{"formula": "B1 AlAs", "case": "(001) surface plane, 10.5 Å film", "xc": "LDA (VWN)", "remark": "doubtful: it includes the strain energy of another functional's geometry", "surface energy σ [J m⁻²]": 0.6}
{"formula": "GaInPSb", "sg": "R3m", "case": "(11-20) surface plane, 8.5 Å film", "xc": "MACE-MPA-0 (machine-learned potential)", "surface energy σ [J m⁻²]": 0.5}
{"formula": "MgZrSb2", "sg": "R-3m", "case": "(11-20) surface plane, 6.0 Å film", "xc": "PET-MAD-S 1.6 (machine-learned potential)", "surface energy σ [J m⁻²]": 1.0}
{"formula": "InAlPSb", "sg": "P3m1", "case": "(11-20) surface, 6.4 Å film", "xc": "PET-OMat-S (machine-learned potential)", "surface energy σ [J m⁻²]": 0.3}
{"formula": "moganite (SiO2)", "sg": "C2/c", "case": "(001) surface, 13.7 Å film", "xc": "DFT (LDA)", "surface energy σ [J m⁻²]": 2.4, "experiment": "SiO2 (phase not stated): mean surface energy 0.307 J/m² (silica)"}
{"formula": "delta′-Ti2N", "sg": "I41/amd", "case": "(110) surface plane, 5.9 Å film", "xc": "DFT-PBE", "surface energy σ [J m⁻²]": 2.7}
{"formula": "wurtzite AlN", "sg": "P63mc", "case": "(10-10) surface plane, 10.8 Å film", "xc": "SCAN", "remark": "doubtful: it includes the strain energy of another functional's geometry", "surface energy σ [J m⁻²]": 2.4}
{"formula": "AlGaPAs", "sg": "Pmc21", "case": "(010) surface plane, 20.4 Å film", "xc": "DFT-PBE", "remark": "doubtful: it includes the strain energy of another functional's geometry", "surface energy σ [J m⁻²]": 0.5}
{"formula": "NiAgCu4", "sg": "Cm", "case": "(010) surface plane, 3.7 Å film", "xc": "MACE-MPA-0 (machine-learned potential)", "surface energy σ [J m⁻²]": 1.3}
{"formula": "δ-WN", "sg": "P-6m2", "case": "(11-20) surface, 10.0 Å film", "xc": "DFT-PBE", "surface energy σ [J m⁻²]": 1.7}
{"formula": "L12 Fe3Ge", "case": "(111) surface plane, 6.2 Å film", "xc": "DFT-PBE", "remark": "doubtful: it includes the strain energy of another functional's geometry", "surface energy σ [J m⁻²]": 1.5}
{"formula": "MgGeN2", "sg": "R-3m", "case": "(11-20) surface plane, 4.4 Å film", "xc": "PET-OMat-S (machine-learned potential)", "surface energy σ [J m⁻²]": 2.1}
{"formula": "Ta2CAl", "sg": "R-3m", "case": "(11-20) surface, 4.6 Å film", "xc": "PET-OMat-S (machine-learned potential)", "surface energy σ [J m⁻²]": 2.5}
{"formula": "PdNiSi4", "sg": "R-3m", "case": "(11-20) surface plane, 5.9 Å film", "xc": "DFT-PBE", "remark": "doubtful: it includes the strain energy of another functional's geometry", "surface energy σ [J m⁻²]": 1.1}
{"formula": "BAlAsSb", "sg": "P3m1", "case": "(11-20) surface, 5.6 Å film", "xc": "DFT-PBEsol", "surface energy σ [J m⁻²]": 0.1}
{"formula": "Zn2SSe", "sg": "R3m", "case": "(11-20) surface plane, 7.8 Å film", "xc": "PBE+D3(BJ)", "remark": "doubtful: it includes the strain energy of another functional's geometry", "surface energy σ [J m⁻²]": 0.6}